At the LAK level, CuH$_{2}$ [P4$_{2}$/mnm] shows a density of states within about 0.2 eV of the Fermi level of 0.154 states/eV per atom. According to EAM (force field), TaW2 [Fmmm] (+2.4% biaxial strain in the (001) plane, other dimensions held) has an energy relative to the unstrained cell of 33.89 meV/atom and a mean in-plane stress, positive in tension of 12.91 GPa. According to EAM (force field), ZrTa$_{2}$ [I4/mmm] has a volume of 19 Å³ per atom. According to GGA-PBEsol, Y$_{2}$InN$_{3}$ [Immm] (remark: doubtful) has a hole mass (harmonic mean over directions) of 0.618 m_e.